{"formula": "ZrVNb6", "sg": "Amm2", "xc": "HSE06", "computed bandgap energy [eV]": 0.00}
{"formula": "Mg4LaIr2", "sg": "P42/mnm", "case": "(001) surface, 10.0 Å film", "xc": "HSE06", "DOS within ~0.2 eV of EF [states/eV per atom]": 0.316}
{"formula": "Zr3Al2 (100) surface", "sg": "P42/mnm", "case": "15.2 Å thick film", "xc": "PBEsol", "specific surface energy [J/m²]": 2.03}
{"formula": "Ba2TlPCl2", "sg": "P-6m2", "xc": "r2SCAN", "unit cell dimension a [Å]": 4.497, "lattice parameter c [Å]": 11.94, "density ρ [g/cc]": 4.614, "average distance from each atom to its closest neighbor [Å]": 3.214, "separation of the closest pair of atoms [Å]": 3.161}
{"formula": "NbNiAs", "sg": "Pnma", "case": "(001) surface, 3.6 Å film", "xc": "r2SCAN", "computed bandgap energy [eV]": 0.00}
{"formula": "Nb6ON5", "sg": "I4/mmm", "xc": "r2SCAN", "average volume per atom [Å^3/atom]": 12.7}
{"formula": "Ti3IrRhIn3", "sg": "P-6", "case": "neutral titanium-site vacancy, calculated in a cell of 24 atoms", "xc": "LDA", "DOS within ~0.4 eV of EF [states/eV per atom]": 0.663}
{"formula": "LuAlO3 (LuAP)", "sg": "Imma", "case": "substitutional cadmium on the aluminum site, 1 out of 8", "xc": "DD-r2SCANH", "computed largest spacing between adjacent energy levels near the Fermi level [eV]": 5.158, "computed energy separation between the highest filled and lowest empty states [eV]": 1.508, "total spin moment ms of the cell [μB]": 1, "maximum spin magnetic moment on a single atom [μB]": 0.181}
{"formula": "Hf2ZrPd9", "sg": "P4/mmm", "case": "neutral Pd vacancy (site 2 of 4), 24-atom cell", "xc": "HSE06", "remark": "doubtful: the average over energy may be far from the value at the Fermi level itself, and can even change the other way", "DOS within ~0.4 eV of EF [states/eV per atom]": 0.372}
{"formula": "Pb4CdTe3S2", "sg": "Imm2", "xc": "r2SCAN", "remark": "doubtful: the cell and its end members may not have kept one structure", "alloy formation enthalpy from the Immm parent compounds Pb4CdTe5 and Pb4CdS5 [meV per atom]": 51.59}
{"formula": "FrPbBi", "sg": "Imm2", "xc": "optPBE-vdW", "computed direct band gap [eV]": 0.382}
{"formula": "Pd3NiCu2", "sg": "P4/mmm", "xc": "r2SCAN", "DOS within ~0.4 eV of EF [states/eV per atom]": 0.695, "spin polarization near the Fermi level [%]": -48.80, "maximum spin magnetic moment on a single atom [μB]": 1.050}